DFT results

According to PBEsol, Hf2Co6C [#225] (spins alternating (111) planes) has a density of electronic states g(E) within roughly 0.2 eV on either side of the Fermi level of 0.966 states/eV per atom, a largest local spin magnetic moment μ_spin of 0.000 μB and a relative energy (reference: run with ferromagnetic initial moments) of 9.66 meV per Co atom. At the PBEsol+SOC level, Co7Cu [Fm-3m] shows a density of electronic states g(E) within roughly 0.2 eV on either side of the Fermi level of 1.177 states/eV per atom, a largest local spin magnetic moment μ_spin of 1.565 μB and a largest magnitude of the atomic orbital moment μL of 0.069 μB. According to HSE06, WMo [Fd-3m] has a density of electronic states g(E) within roughly 0.2 eV on either side of the Fermi level of 0.343 states/eV per atom, a GH of 156.1 GPa, an E_VRH of 400.9 GPa, a C11 of 562.6 GPa, a C12 of 182.6 GPa and a C44 of 136.9 GPa. According to LDA, BaPtIrSi2 [I-4m2] (on the lattice of BaPtIrGe2) has a density of electronic states g(E) within roughly 0.2 eV on either side of the Fermi level of 0.514 states/eV per atom. At the WC level, Mg4PtRh [Cmmm] shows a density of electronic states g(E) within roughly 0.2 eV on either side of the Fermi level of 0.334 states/eV per atom. According to PBEsol+SOC, BaCoSn3 [#107] (+3.6% shear strain between [110] and [001]) has a density of electronic states g(E) within roughly 0.2 eV on either side of the Fermi level of 0.532 states/eV per atom. At the HSE06 level, NbAg2 [#191] shows a density of electronic states g(E) within roughly 0.2 eV on either side of the Fermi level of 0.239 states/eV per atom, an average band velocity magnitude at EF of 5.330 10⁵ m/s, a GH of 66.35 GPa, an E_VRH of 172.1 GPa, a C11 of 247.5 GPa and a C12 of 98.52 GPa. At the r2SCAN level, AgAu2InSn2 [#115] shows a density of electronic states g(E) within roughly 0.2 eV on either side of the Fermi level of 0.316 states/eV per atom. At the HSE12 level, WAu3 [#59] (+1.5% uniaxial strain along [010]) shows a density of electronic states g(E) within roughly 0.2 eV on either side of the Fermi level of 0.689 states/eV per atom. According to LDA, Y2MgAl [#123] has a density of electronic states g(E) within roughly 0.2 eV on either side of the Fermi level of 0.697 states/eV per atom and an average band velocity magnitude at EF of 2.840 10⁵ m/s. At the HSE06 level, Cd2Pt6Si [C2/m] (remark: doubtful) shows a density of electronic states g(E) within roughly 0.2 eV on either side of the Fermi level of 0.344 states/eV per atom. According to LDA, CdAg5Zn2 [#139] (remark: doubtful: the k-mesh, or the interpolation on it, may be too coarse) has a density of electronic states g(E) within roughly 0.2 eV on either side of the Fermi level of 0.295 states/eV per atom. At the PBEsol level, Hf3FeIr2 [P4/mmm] shows a density of electronic states g(E) within roughly 0.2 eV on either side of the Fermi level of 0.701 states/eV per atom, a spin polarisation near the Fermi level of 27.50 % and a largest local spin magnetic moment μ_spin of 0.980 μB. According to PBEsol, Ag2YAsO4 [#10] has a density of electronic states g(E) within roughly 0.2 eV on either side of the Fermi level of 0.066 states/eV per atom. At the r2SCAN level, BaSrNi2Sn2 [Cm] (+0.75% biaxial strain in the (001) plane) shows a density of electronic states g(E) within roughly 0.2 eV on either side of the Fermi level of 0.576 states/eV per atom, a strain energy of 0.620 meV per atom and an average in-plane stress (tensile positive) of 0.517 GPa. According to LDA, MgMn2SSe2 [#44] (on the lattice of MgZn2SSe2) has a density of electronic states g(E) within roughly 0.2 eV on either side of the Fermi level of 0.287 states/eV per atom, a spin polarisation near the Fermi level of -22.25 % and a largest local spin magnetic moment μ_spin of 4.133 μB.